compound; case; functional; remark; σ_ion (total, electron impact, 12 eV) [Å²]; σ_ion (total, electron impact, 15 eV) [Å²]; σ_ion (total, electron impact, 20 eV) [Å²]; σ_ion (total, electron impact, 30 eV) [Å²]; σ_ion (total, electron impact, 50 eV) [Å²]; σ_ion (total, electron impact, 70 eV) [Å²]
gaseous GeH2MeCl; name: chloro(methyl)germane; binary-encounter-Bethe (BEB) theory on Hartree-Fock orbitals with an ωB97M-V threshold; not checked against measurements; 0.164; 1.25; 3.74; 7.16; 9.71; 10.1